DFT results

Calculations on the reaction BH3(g) → BH2* + H* (dissociative adsorption) at the two atoms of one dimer (bare Ge and bare Ge) on clean Ge(001)-2×1, strained by −1.5% in its plane (2.48 nm² cell) with HSE06-D3(BJ)//r²SCAN+rVV10 (remark: not checked against measurements) yield a precursor-state adsorption energy before reaction (negative = bound) of -1.43 eV.
Calculations on the complexation equilibrium [Zn(C6H4O2)(H2O)4](aq) + C6H4O2²⁻(aq) ⇌ [Zn(C6H4O2)2(H2O)]²⁻(aq) + 3 H2O (ligand, in any protonation state: catecholate) with r²SCAN-D4/SMD//B3LYP-D4 with 12 explicit outer waters (remark: the same calculation in ωB97M-V/SMD missed its lab check; the method's mean absolute error on like measurements is 1.9 log units) yield a log₁₀ K_bind (25 °C) of 8.7.
Calculations on the (11-23)[1-100] symmetric tilt GB in hcp Ru with r2SCAN yield a shortest ruthenium-ruthenium distance of 2.43 Å.
Calculations on the reaction chd* → cyclo[CH2CHCHCHCHCH]* + H* on TiN(100) (chd: 1,3-cyclohexadiene) with non-spin-polarized r²SCAN+rVV10//rev-vdW-DF2 in VASP (remark: the same calculation in rev-vdW-DF2 missed its lab check; these minima needn't be the lowest) yield a forward barrier height from the neighbouring reactant-side minimum to the transition state of 1.036 eV and a reverse barrier from the local minimum just after the transition state of 0.346 eV.
With PBEsol, we obtain for an anatase-phase TiO2/HfO2 superlattice with (001) interfaces (1 and 1 cation planes in turn, stress-free, space group C2, the ideal anatase cell's axes a ≤ b) (remark: not checked against measurements; the cell is polar, so this may be a frozen ferroelectric's response) a polarization estimated from nominal ionic charges of 11.0 μC/cm2.
With RPBE, we obtain for substitutional Cl on Si sites at the (101) twin boundary of MnP-type NiSi (solute coverage of one atom per 1.01 nm²) (remark: not checked against measurements; the fracture surfaces are metastable) a Rice-Wang change in work of separation per solute atom, solute at its most stable site on either fracture surface (negative if embrittling) of -3.29 eV.
Calculations on diffusion of interstitial O in tetragonal Ru2Al3 (space group No. 139) with r²SCAN+rVV10 on rescaled r²SCAN geometries (remark: not checked against measurements) yield a classical energy barrier to three-dimensional migration (no ZPE) of 2.48 eV and a migration energy E_m for three-dimensional diffusion including r2SCAN ZPE of 2.47 eV.
Calculations on an F atom (in a molecule with no bond to the surface; bonded to Cl) of intact adsorbed ClF3 on amorphous SiO2 with 4.1 OH per nm² (coverage 0.69 per nm²) with r²SCAN ΔSCF on r²SCAN+rVV10 geometries (remark: its lab check passed, but had no case like this; one small patch, and a learned potential made the glass; the surface is metastable, as it has a lower form; less sure, as electrons probably drifted into a level that the hole pulls down) yield a F 1s core ionization energy (relative to the vacuum level of the surface with no adsorbate, calibrated using one experimental peak) of 693.16 eV.
Calculations on an O self-interstitial (O_{i}) in beta-Ga2O3 (space group No. 12) (charge -2, atom: Ga with 5 O at 1.84 to 2.05 Å, 2.1 Å from the defect) with PBEsol ΔSCF on r²SCAN geometries (remark: such values missed their lab check, which had only other elements) yield a Ga 2p XPS chemical shift vs. the equivalent site in the defect-free crystal of -1.04 eV and a Ga 2p XPS chemical shift vs. the mean of all gallium sites in the defect-free crystal of -0.97 eV.
With ωB97M-V//ωB97X-D3(BJ), we obtain for the gas-phase dissociation CuCp(CO)⁺ → Cu(CO)⁺ + Cp (remark: not checked against measurements) a ΔE of dissociation at 0 K of 2.47 eV.
With r²SCAN+rVV10, we obtain for a shorted capacitor of polar (Pca21) Hf0.5Zr0.5O2 (001) between Mo(110) electrodes (8 cation planes thick, ordered alloy, bcc Mo strained to fit the film, abrupt single-domain model, polarization counted from cubic fluorite, polarized from bottom to top, with one O vacancy in the outermost layer at the top interface, one per 79 Å², neutral cell, planes counted from the interface that the polarization points away from) (remark: not checked against measurements) a local cation–anion polar displacement normal to the interface at cation plane 2 of 0.27 Å, a local cation–anion polar displacement normal to the interface at cation plane 3 of 0.29 Å, a local cation–anion polar displacement normal to the interface at cation plane 4 of 0.29 Å, a local cation–anion polar displacement normal to the interface at cation plane 5 of 0.29 Å, a local cation–anion polar displacement normal to the interface at cation plane 6 of 0.30 Å and a local cation–anion polar displacement normal to the interface at cation plane 7 of 0.30 Å.
Calculations on an In atom (with a share of the trapped electrons; neighbours O at 2.15, 2.17, 2.17, 2.21 and 2.38 Å; nearest metal Ga at 2.53 Å; 4.04 Å from the defect) at interstitial H (charge -1; as a hydroxyl; nearest metals Ga at 2.4 Å, Ga at 2.4 Å, Zn at 2.5 Å, In at 3.1 Å and In at 3.2 Å) in a-InGaZnO4 cooled at a rate of 3 × 10¹² K/s with HSE06 on r²SCAN geometries (remark: such values missed their lab check, which had only other elements; a learned potential made the glass; metals trap two of the electrons, and in HSE06 such forms are almost never as stable as charge +1; includes a lasting rearrangement of the glass; the sign means little, as η is near 1) yield a ¹¹⁵In quadrupole coupling C_Q (eQV_zz/h) of -307 MHz and an EFG tensor asymmetry of 0.97.